Calculated properties

With r²SCAN, we obtain for Ga2Ru3Ge3 (P-1) a net magnetic moment μ of 0.00 μB per atom.
Calculations on MnO3H3 (P1) with r2SCAN+rVV10 yield a V/N of 7.4 A^3/atom.
Calculations on BeCo2 (Fd-3m) with r²SCAN yield a formation enthalpy of -0.02 eV/atom.
With r²SCAN, we obtain for Fe2CoCaO6 (C2) (remark: the magnetic order is undecided) a site magnetic moment (max.) of 3.79 Bohr magnetons, a magnetic polarization J of 0.00 T and an energy by which FM order is favored over the best competing order of -29 meV per magnetic atom.
Calculations on AuHgI3 (Cc) (no spin) with r2SCAN+rVV10 yield a calculated density of 6.80 g/cm3 and an atomisation energy per atom of 1.95 eV/atom.
Calculations on IrFeTi2 (Fm-3m) with r²SCAN yield a net magnetic moment μ of 0.22 μB per atom.
Calculations on Sc2BaF8 (Fm-3m) (temperature: 300) with PET-OMAD, anharmonic (SCPH), on a structure that the potential relaxed and DFT didn't yield a lowest static phonon frequency in the supercell at 300 K (SCPH, machine-learned potential) of -33 cm⁻¹, a static frequency of the softest cell-doubling mode at 300 K (SCPH, machine-learned potential) of -33 cm⁻¹ and an anharmonicity measure σ^A at 300 K (SCPH, MLIP) of 0.39.
With r2SCAN+U, we obtain for MnFeO5As (C2/c) a V/N of 12.3 A^3/atom.